First-principles data

Within r2SCAN, Sr9HO8 in I4/mmm, tetragonal (spin-orbit: if heavy) is found to have a phonon-limited resistivity at 300 K along the most conductive direction (r2SCAN, with any spin-orbit correction) of 57.24 micro-ohm cm, a r2SCAN electrical resistivity anisotropy ratio (max/min, including any SOC correction) of 1.18, a phonon-limited resistivity at 77 K from the Ziman formula (r2SCAN, including any spin-orbit correction) of 6.51 micro-ohm cm, a relative temperature coefficient of the electron-phonon resistivity, d(ln ρ)/dT, at 300 K of 0.402 % per K, an electron Drude lifetime τ_D at T = 300 K from r2SCAN, with spin–orbit correction if any of 18.9 fs and a plasma energy ħω_p calculated with r2SCAN, including any SOC shift of 2.02 eV.

Within r2SCAN's bands fitted to HSE06's (with spin-orbit coupling), stannite CZGeS in I-42m, tetragonal is found to have an E_g of the adopted band structure in HSE06 with spin-orbit interaction of 1.70 eV.

The (011) surface of LiYAlB6 in Pmma was studied in r2SCAN, where its specific surface energy equals 1.9 J/m2.

Within r2SCAN+U, MgFeV2O7 in Cc, monoclinic (temperature: 300) is found to have a four-phonon scattering fraction for heat-carrying modes at 300 K from the Boltzmann transport equation with r2SCAN+U of 28.9 % and a MFP above which phonons contribute half of κ_L at 300 K from the Boltzmann transport equation with r²SCAN+U of 21.4 nm.

DyYbMg6 in P4/mmm, tetragonal was studied in r2SCAN, where its crystallographic density D_x equals 4.07 g cm⁻³, its decomposition energy (negative if stable) equals 8 meV/atom and its density of states at the Fermi level equals 0.48 per eV per atom.

Fe4Ru4AlSi7 in P-43m was studied in r2SCAN, where its crystallographic density D_x equals 7.72 g cm⁻³, its decomposition energy (negative if stable) equals 72 meV/atom, its cohesive energy per atom equals 5.44 eV atom⁻¹ and its density of states at the Fermi level equals 0.14 per eV per atom.

Ge2N3H in P-3 was studied in r2SCAN, where its bulk elastic modulus equals 87 GPa.

Within r2SCAN, Sr4CdSi7 in R3, rhombohedral is found to have a heat of formation of -0.4 eV atom⁻¹.

Mn2FeAg3 in P4/nmm, tetragonal was studied in r2SCAN, where its maximum on-site magnetic moment equals 3.77 μ_B, its μ_0M equals 0.00 T, its abs(P(E_F)) equals 0.00 % and its energy by which FM order is favored over the best competing order equals -72 meV per magnetic atom.

ZnIn3S4 in R-3m, rhombohedral was studied in r2SCAN, where its bulk elastic modulus equals 30 GPa.

Within r2SCAN, Mn3SbTe2 in Cm, monoclinic (remark: the magnetic order is undecided) is found to have a magnetic moment of 0.0 μB/atom.

Within r2SCAN, the (012) surface of NaBa3O2 in Pmmn is found to have a specific surface energy of 0.2 J/m2.

Within r2SCAN, CaInO2 in R-3m, rhombohedral is found to have a magnetic moment of 0.0 μB/atom.

Within r2SCAN+rVV10, molybdic anhydride in Amm2, orthorhombic is found to have a magnetic moment of 0.0 μB/atom.

Within r2SCAN+rVV10, BaCu2GeTe4 in P3121, trigonal (temperature: 300) is found to have a κ_ph ∥ c (300 K, BTE, r2SCAN) of 1.05 W/(m·K).

Zn3GeP2Se2 in I-42d, tetragonal was studied in r2SCAN+rVV10, where its magnetic moment equals 0.0 μB/atom.

molybdenum dioxydifluoride in R32, rhombohedral was studied in r2SCAN, where its bulk elastic modulus equals 10 GPa.

TiV4GeB2 in I4/mcm, tetragonal was studied in r2SCAN, where its magnetic moment equals 0.0 μB/atom.

Sc2GaAl5 in P4/mmm, tetragonal was studied in r2SCAN+rVV10, where its modulus of elasticity in shear equals 78 GPa and its elastic modulus equals 184 GPa.

LiAlWMo2O8 in Cmc21, orthorhombic was studied in HSE06, where its calculated E_g^dir equals 2.63 eV, its calculated SOC-corrected band gap equals 2.62 eV, its crystallographic density D_x equals 6.78 g cm⁻³ and its decomposition energy (negative if stable) equals -9 meV/atom.

Sr2NbO4 in I4/mmm, tetragonal was studied in r2SCAN, where its V/N equals 15 Å³ per atom.

PaB4 in P4/mbm was studied in r2SCAN, where its bulk elastic modulus equals 226 GPa.

Within r2SCAN, MgSi4N6 in P21/m, monoclinic is found to have a V/N of 14 Å³ per atom.

A (111) slab of LiYBi2 in P4/nmm, tetragonal was studied in r2SCAN, where its work function equals 3.7 eV.